DFT-r2SCAN run on Si dangling bond with one O and two C back-bonds close to the interface between a SiO2 overlayer and 3C-SiC(001), 0.8 Å into the 3C-SiC from interface 1, total charge 0, reaction: Si• + H2 → Si-H + H (remark: one path at one site in one model; the same calculation in HSE06 missed its lab check) finished: E_TS relative to neutral DB + H2(g) = 1.51 eV, reaction energy from isolated reactants to isolated products = 1.21 eV